Calculated properties

| Crystal | Case | Theory | Remark | Result |
|---|---|---|---|---|
| Nb in place of one Rh atom 1.2 Å below the Rh(110) surface | - | RPBE on rescaled rev-vdW-DF2 geometries | the same calculation in rev-vdW-DF2 missed its lab check on pure metals | E_f(Nb_Rh) with respect to solid Nb and Rh -2.10 eV; energy change on moving the impurity to this site from an equivalent site 5.2 Å below the surface -0.22 eV |
| P on Ru's site in amorphous Ru46W28N26 | mean over sites | RPBE on r2SCAN geometries | not checked against measurements; a learned potential made the glass; only 2 sites gave a value | substitutional energy with respect to bulk phosphorus and bulk ruthenium -0.94 eV |
| Rh in place of one Ta atom 3.7 Å below the N-terminated ε-TaN(10-11) surface | - | rev-vdW-DF2 | this method missed its lab check on pure metals; metastable, as a structure with a displaced host atom lies lower | E_f(Rh_Ta) with respect to solid Rh and Ta 4.43 eV |
| Bi substituted at the Ru position in non-crystalline Ru50Ta50 | avg. over sites | DFT-r2SCAN | not checked against measurements; a learned potential made the glass; only 2 sites gave a value | substitutional energy with respect to bulk bismuth and bulk ruthenium 2.10 eV |
| Sb-substituted ScSi(010) (Sc-terminated, one Sc → Sb, site depth 4.8 Å) | c < a < b setting | rev-vdW-DF2 | this method missed its lab check on pure metals | E_subst for Sb replacing Sc, with μ(Sb) = E(SbH3, gas) − (3/2)E(H2, gas) and μ(Sc) = E(solid Sc) per atom 1.78 eV |
| P substituted at the Ti position in non-crystalline Ti38B25N37 | avg. over sites | PBEsol on r2SCAN geometries | not checked against measurements; a learned potential made the glass | substitutional energy with respect to bulk phosphorus and bulk titanium 3.61 eV |
| F substituting for one Ni atom 3.4 Å beneath the (100) surface of ferromagnetic Ni | - | BEEF-vdW on rescaled rev-vdW-DF2 geometries | the same calculation in rev-vdW-DF2 missed its lab check on pure metals | substitution energy with F referenced to HF(g) − ½ H2(g) and Ni to ferromagnetic bulk Ni 2.88 eV; energy change on moving the impurity to this site from an equivalent site 5.2 Å below the surface 0.01 eV |
| Sb on Ru's site in amorphous Ru72B28 | mean over sites | RPBE on r2SCAN geometries | not checked against measurements; a learned potential made the glass | substitutional energy with respect to bulk antimony and bulk ruthenium 0.75 eV |
| one antimony atom incorporated on the nickel sublattice of NiSi at 0.1 Å below the Ni/Si-terminated (010) face | axis convention b < a < c, Sb relaxes away from the substitutional site | rev-vdW-DF2 | this method missed its lab check on pure metals | formation energy of substitutional Sb on the Ni site relative to SbH3(g) − 3/2 H2(g) and ferromagnetic Ni(s) -1.27 eV; energy change on moving the impurity to this site from an equivalent site 5.0 Å below the surface -4.35 eV |
| Rh in place of one Cu atom 3.7 Å below the Cu(110) surface | - | r2SCAN+rVV10 on rescaled rev-vdW-DF2 geometries | the same calculation in rev-vdW-DF2 missed its lab check on pure metals | E_f(Rh_Cu) with respect to solid Rh and Cu -0.07 eV |
| Rh in place of one Ni atom 4.3 Å below the Al-terminated NiAl(100) surface | - | RPBE on rescaled rev-vdW-DF2 geometries | the same calculation in rev-vdW-DF2 missed its lab check on pure metals; the clean slab may be magnetic | formation energy of substitutional Rh on the Ni site, referenced to solid Rh and ferromagnetic solid Ni -0.69 eV |
| V substituted at the Ni position in non-crystalline Ni60Nb40 | avg. over sites | RPBE on r2SCAN geometries | not checked against measurements; a learned potential made the glass; only 2 sites gave a value | substitutional energy with respect to bulk vanadium and bulk nickel 0.75 eV |
| Mo substituting for one Ti atom 4.5 Å beneath the Si-terminated (021) surface of C49-TiSi2 | a<c<b cell choice | r2SCAN+rVV10 on rescaled rev-vdW-DF2 geometries | the same calculation in rev-vdW-DF2 missed its lab check on pure metals; the real surface would probably be partly covered by its own adatoms | E_f(Mo_Ti) with respect to solid Mo and Ti 1.07 eV |
| W in place of one N atom 2.1 Å below the TiN(100) surface | W relaxes off the site | rev-vdW-DF2 | this method missed its lab check on pure metals; run without spin, though it may be magnetic; metastable, as a structure with a displaced host atom lies over 1 eV lower | defect formation energy of substitutional W at N site, referenced to elemental solid W and gaseous NH3 minus 3/2 H2 11.39 eV; energy change on moving the impurity to this site from an equivalent site 4.3 Å below the surface 0.31 eV |
| Y substituted at the Hf position in non-crystalline Hf41Si11N48 | avg. over sites | DFT-r2SCAN | not checked against measurements; a learned potential made the glass | substitutional energy with respect to bulk yttrium and bulk hafnium -0.19 eV |
| one substitutional niobium atom on the molybdenum sublattice 1.7 Å below the hexagonal MoSi2(10-11) surface terminated by silicon | - | r2SCAN+rVV10 on rescaled rev-vdW-DF2 geometries | the same calculation in rev-vdW-DF2 missed its lab check on pure metals | E_f(Nb_Mo) with respect to solid Nb and Mo -0.37 eV; energy change on moving the impurity to this site from an equivalent site 4.6 Å below the surface -0.20 eV |